compound & system & theory & remark & quadrupole coupling C_Q of ⁶⁷Zn [MHz] \\
\hline
amorphous gallium-zinc oxide (1:2 Ga:Zn) & Zn atom (bonded to 4 O at 1.91 to 2.02 Å), defect-free, quenched sample 6 & LAK on r2SCAN geometries & such values missed their lab check; a learned potential made the glass & 15.8 \\